DFT results

monoclinic hafnium dioxide (space group P2_1/c, monoclinic), Pd atom occupying a Hf lattice site (Pd(Hf)), net spin 1 μB at charge -1 and 0 μB at charge -2, in a metastable form at charge -1 by HSE06 (remark: such values missed their lab check) => relaxation energy (charge -1, from the geometry of charge -2) 1.00 eV, Huang Rhys factor (charge -1, from the geometry of charge -2) 46, effective phonon energy (charge -1, along the -1/-2 configuration coordinate) 17 meV, relaxation energy (charge -2, from the geometry of charge -1) 1.70 eV, Huang Rhys factor (charge -2, from the geometry of charge -1) 68, effective phonon energy (charge -2, along the -1/-2 configuration coordinate) 22 meV